Calculated properties

low-density a-InGaZnO₄ model with ρ = 4.75 g·cm⁻³, O atom (bonded to 2 In and 1 Zn; 3.50 Å from the defect) at an O vacancy holding two H (charge +2; as one H on metal and a hydroxyl; the missing O was bonded to 1 In and 3 Zn; nearest metals Zn at 1.9 Å, In at 1.9 Å, Zn at 2.0 Å, Zn at 3.1 Å and Zn at 3.2 Å) | HSE06 on r2SCAN geometries (remark: such values missed their lab check; a learned potential made the glass) | C_Q (e²qQ/h) of ¹⁷O -4.89 MHz